According to transition-state theory on optB88-vdW//r²SCAN+rVV10, the reaction O-H* + Si(nBu)(OH)3 → O-Si(nBu)(OH)2* + H2O (Si(nBu)(OH)3 = butyltrihydroxysilane) on methylated amorphous SiO2 (a model of SiOCH), with 2.8 Si-CH3 and 1.4 OH per nm² (1.45 nm² cell, gas at 10 Pa) (remark: r2SCAN+rVV10 missed its lab check on sticking probabilities; one patch of a glass that a learned potential made; the slab may have a lower form) has a log10 of the rate constant of the reaction from the adsorbed state in s⁻¹ (250 °C) of -2.1. At the r²SCAN+rVV10 level, the reaction Mn(iPr-amd)2 → Mn(iPr-amd)* + iPr-amd* (Mn(iPr-amd)2 = bis(N,N'-diisopropylacetamidinato)manganese) at a full inhibitor layer of aniline (bound by aniline → C6H6N* + ½ H2; 4.5 per nm²), less one molecule per cell, on bare TiN(100) surface (in-plane cell area 1.78 nm²) (remark: not checked against measurements; a surface atom is drawn up, over an unknown barrier; the top may be a constrained point on the way into the layer) shows a transition-state energy (relative to the separated reactants) of 3.60 eV and a shift of the transition-state energy by the inhibitor (inhibited less uninhibited surface, each at its best site) of 5.08 eV. According to optB88-vdW//r²SCAN+rVV10, the reaction O-H* + Mo(NMe2)4 → O-Mo(NMe2)3* + HNMe2 (Mo(NMe2)4 = tetrakis(dimethylamido)molybdenum) on amorphous HfO<sub>2</sub> with 6.7×10¹⁴ OH/cm² (in-plane cell area 1.19 nm²) (remark: r2SCAN+rVV10 missed its lab check on barriers; a spin crossing wasn't calculated; a structure isn't fully relaxed; its electronic state is in doubt; one patch of a glass that a learned potential made; the path was followed in a higher electronic state) has an activation barrier (from the adsorbed state) of 0.17 eV. At the RPBE//r²SCAN+rVV10 level, the reaction MoO2(acac)2 → C10H13MoO6* + H* (by C-H scission; MoO2(acac)2 = bis(acetylacetonato)dioxomolybdenum) on clean Cu(111) (in-plane cell area 1.48 nm²) (remark: not checked against measurements) shows a reaction energy (from the separated reactants to the adsorbed products) of 1.69 eV.